Simulation summary

formula  space group  theory  result
orthorhombic YPtAl2  Cmcm, No. 63  r2SCAN  electrons per atom (filled shells, Y 4d) 2.1; band centre from the Fermi level (filled shells, Y 4d) -2.41 eV; electrons per atom (filled shells, Pt 5d) 9.0; band centre from the Fermi level (filled shells, Pt 5d) -4.12 eV; electrons per atom (filled shells, Al 3p) 2.3; band centre from the Fermi level (filled shells, Al 3p) -3.05 eV
orthorhombic AgFeF4  Cmcm, No. 63  r2SCAN+U  electrons per atom (filled shells, Ag 4d) 10; band centre from the valence band top (filled shells, Ag 4d) -0.67 eV; electrons per atom (filled shells, Fe 3d) 5.5; band centre from the valence band top (filled shells, Fe 3d) -6.82 eV; electrons per atom (filled shells, F 2p) 5.7; band centre from the valence band top (filled shells, F 2p) -4.17 eV
orthorhombic La4O3Br4  Pmm2, No. 25  r2SCAN  electrons per atom (filled shells, Br 4p) 5.4; band centre from the valence band top (filled shells, Br 4p) -5.16 eV
trigonal MnPdTeO6  P-31c, No. 163  r2SCAN+U  electrons per atom (filled shells, Te 5p) 1.2; band centre from the valence band top (filled shells, Te 5p) -6.26 eV; electrons per atom (filled shells, O 2p) 5.0; band centre from the valence band top (filled shells, O 2p) -3.57 eV
hexagonal Ba3In  P63/mmc, No. 194  r2SCAN  electrons per atom (filled shells, Ba 5p) 6.0; band centre from the Fermi level (filled shells, Ba 5p) -14.55 eV; electrons per atom (filled shells, In 5s) 1.7; band centre from the Fermi level (filled shells, In 5s) -4.74 eV; electrons per atom (filled shells, In 5p) 3.6; band centre from the Fermi level (filled shells, In 5p) -0.73 eV
orthorhombic C2H8I3NSn  Pna21, No. 33  r2SCAN+rVV10  electrons per atom (filled shells, Sn 5p) 1.5; band centre from the valence band top (filled shells, Sn 5p) -2.77 eV; electrons per atom (filled shells, C 2p) 3.1; band centre from the valence band top (filled shells, C 2p) -6.28 eV; electrons per atom (filled shells, I 5p) 5.4; band centre from the valence band top (filled shells, I 5p) -1.87 eV
tetragonal Cr3NiIr4  I4/mmm, No. 139  r2SCAN  electrons per atom (filled shells, Cr 3d) 5.0; band centre from the Fermi level (filled shells, Cr 3d) -2.21 eV; electrons per atom (filled shells, Ni 3d) 8.7; band centre from the Fermi level (filled shells, Ni 3d) -2.27 eV; electrons per atom (filled shells, Ir 5d) 7.9; band centre from the Fermi level (filled shells, Ir 5d) -3.44 eV
Sr2IrSn2  C2/m  r2SCAN  electrons per atom (filled shells, Ir 5d) 8.4; band centre from the Fermi level (filled shells, Ir 5d) -2.21 eV; electrons per atom (filled shells, Sn 5s) 1.6; band centre from the Fermi level (filled shells, Sn 5s) -7.32 eV; electrons per atom (filled shells, Sn 5p) 3.3; band centre from the Fermi level (filled shells, Sn 5p) -2.19 eV